When a (001) film of Ni₂Cu₃ (about 12 Å thick ({110} on the underlying cubic axes)) is calculated with DFT-PBEsol (remark: doubtful), the electronic density of states near the Fermi level (within about 0.2 eV) is 0.858 states/eV per atom.

We ran rev-vdW-DF2 on a sheet of PtSSe [P3m1, no. 156] (3 layers) (remark: doubtful) and found that its ionization energy is 4.65 eV.

When ordered Mg₀.₅Cd₀.₅Se(110) [I4̄2d, no. 122] (4.2 Å film) is calculated with PBE0@PBE, the calculated direct gap Eg,dir is 4.028 eV.

When ordered GeSe₀.₅Te₀.₅ [Cm, no. 8] is calculated with WC (remark: doubtful), the me* is 0.21 m₀.

We ran DFT-PBEsol on Tiᵢ× in TiSi₃C₄ [P3m1, no. 156] (32-atom cell) and found that its displacement d_max of the most displaced host atom is 0.825 Å.

We ran MACE-MPA-0 (machine-learned potential) on Sn substituting for Ga (4-fold site) in inverse spinel MgGa2O4 [Imma] (1 in 16) and found that its substitution energy E_sub is 1.49 eV.

When K₄ZnPAs(112̄0) [R3m, no. 160] (5.6 Å film) is calculated with DFT-PBEsol, the average nearest-neighbor distance is 2.742 Å, the film thickness (nucleus to nucleus) is 3.528 Å and the closest atom–atom distance is 2.189 Å.

When a sheet of Be2PI [R3m] (3 layers) is calculated with r²SCAN+D3(BJ)-ATM (remark: doubtful), the electron affinity (EA) is 5.32 eV.